DFT-LDA gives I6 In1 Rb1 Tl1 Y1 (R3, No. 146) a volume per atom of 43 Å³/atom. SevenNet-l3i5 (machine-learned potential) predicts that molybdenum palladium selenide (MoPdSe4) (P2_1/c, No. 14) has a volume per atom of 20 Å³/atom. MACE-MPA-0 (machine-learned potential) predicts that the W-Pt-Ni compound WPt6Ni (P4/mmm, No. 123) has a volume per atom of 15 Å³/atom. DFT (PBEsol) predicts that calcium magnesium fluoride (CaMgF4) (P4/mmm, No. 123) has a volume per atom of 12 Å³/atom. r2SCAN meta-GGA predicts that Os3 Ru1 Se4 Te4 (C2/m, No. 12) has a volume per atom of 21 Å³/atom. r2SCAN+SOC predicts that ordered W0.5Mo0.5Si (P4mm, No. 99) has a volume per atom of 14 Å³/atom. HSE06 hybrid DFT gives Ba2 H2 Te1 (I4/mmm, No. 139) a volume per atom of 27 Å³/atom. r2SCAN meta-GGA gives Y5ScSiSe3S2 (Cm) a volume per atom of 23 Å³/atom. SevenNet-0 (machine-learned potential) predicts that In2AlNP2 (Imm2) has a volume per atom of 20 Å³/atom. rVV10 gives Li2RuBr6 (P-31m) a volume per atom of 25 Å³/atom. r2SCAN meta-GGA predicts that TiNb2Mo3 (Amm2) has a volume per atom of 16 Å³/atom. MACE-MPA-0 (machine-learned potential) predicts that the Pt-Pd-Bi compound Pt4Pd4Bi (I4/mmm, No. 139) has a volume per atom of 16 Å³/atom. DFT (PBEsol) predicts that As5 Cd6 K3 P1 Rb3 (P31m, No. 157) has a volume per atom of 30 Å³/atom. DFT (PBEsol) gives S2 Se5 Te1 Zn8 (Pm, No. 6) a volume per atom of 22 Å³/atom. rigid-ion Morse (force field) gives Sc4GeO8 (C2/m) a volume per atom of 13 Å³/atom. DFT (PBEsol) predicts that Al3 As1 In1 Sb3 (Cm, No. 8) has a volume per atom of 29 Å³/atom.